Calculated properties

Within PW6B95-D3(BJ)//ωB97X-D3(BJ), the metathesis reaction Nb(CH3)3Cl2 + BH3 → NbH(CH3)3Cl + BH2Cl in the gas phase (remark: not checked against measurements) is found to have a H(products) − H(reactants) at 298 K of 66.7 kJ/mol.

Within transition-state theory on r2SCAN+rVV10, the reaction O-MoCl4* + H2O → O-MoCl3(OH)* + HCl (co-reactant's ligand exchange; following O-H* + MoCl5 → O-MoCl4* + HCl; the grafted Mo is bonded to one O of the surface) on α-cristobalite SiO2(101) with 4.9 Q3 silanols (single Si-OH) per nm² (A = 1.63 nm² per surface cell) (remark: this method missed its lab check on barriers; a lower path may exist; the products lie above the transition state) is found to have a log10 of the surface reaction rate constant in s⁻¹, starting from the adsorbed state, at 400 °C of 5.8.